Calculated properties

| Compound | System | Theory | Remark | ΔV (top vacuum − bottom vacuum) [mV] | Rigid-layer shear (C) mode frequency [cm^-1] | LB mode frequency (rigid-layer approximation) [cm^-1] |
|---|---|---|---|---|---|---|
| bilayer of α-In2Se3 (fourfold side down) in AbBcA BaAcB stacking | stacking notation starts at the bottom, capitals mark anions | optB86b-vdW | not checked against measurements; rough, as the gap is nearly or fully closed; a layer's own planes slip at some shifts, so it may keep its form only by symmetry | -1914.3 | 12.5 | 21.9 |